Formula & Space group & Case & Method & Remark & Result \\
\hline
Sn2SiGeO8 & Cmmm, no. 65 & at 2 GPa & LDA & - & hole effective mass (harmonic mean over directions) 1.385 m_e \\
Cu4In3AlO8 & C2/m, no. 12 & - & vdW-DF-cx & doubtful & hole effective mass (harmonic mean over directions) 3.810 m_e \\
ordered Mg0.2Zn0.8O & I-4m2, no. 119 & -3% biaxial strain in the (100) plane & PBE & - & hole effective mass (harmonic mean over directions) 0.644 m_e; ΔE vs. the undeformed cell 14.61 meV per atom; average in-plane stress (tensile positive) -6.061 GPa \\
ordered Si0.5Ge0.5 & Cm, no. 8 & +2.4% uniaxial strain along [010] & PBEsol & doubtful: the gap is so narrow that the bands may be inverted & hole effective mass (harmonic mean over directions) 0.133 m_e \\
In2Ga2AlP5 & C222, no. 21 & - & MS2 & - & hole effective mass (harmonic mean over directions) 0.260 m_e \\
SnGe3S2Se2 & Pm & - & rev-vdW-DF2 & - & hole effective mass (harmonic mean over directions) 0.406 m_e \\
yttrium niobate & Cmmm, no. 65 & at 6 GPa & r2SCAN & - & hole effective mass (harmonic mean over directions) 2.155 m_e \\
TaNb2BiO10 & Amm2, no. 38 & - & optB88-vdW & doubtful & hole effective mass (harmonic mean over directions) 6.293 m_e \\